DFT-HSE06 run on Sr2OTe in P4/nmm finished: theoretical minimum direct band gap = 1.97 eV, theoretical band gap in the presence of spin-orbit coupling = 1.89 eV
DFT-r2SCAN run on Sc4Zr3O12 in R3, temperature: 300 finished: highest principal lattice thermal conductivity (LTC) at 300 K from an r2SCAN phonon BTE calculation = 4.22 W/m-K, direction-averaged phonon thermal conductivity of the isotopically pure crystal at 300 K from the Boltzmann transport equation with r2SCAN = 3.72 W/m-K, Γ_4ph/Γ_total of heat-carrying phonons at 300 K (r2SCAN, BTE) = 12.9 %, Λ50 at 300 K (phonon BTE, r2SCAN) = 41.4 nm, κL along a at 300 K (BTE, r2SCAN) = 3.46 W/m-K, r2SCAN lattice thermal conductivity κL in the b direction at 300 K from the phonon Boltzmann equation = 3.46 W/m-K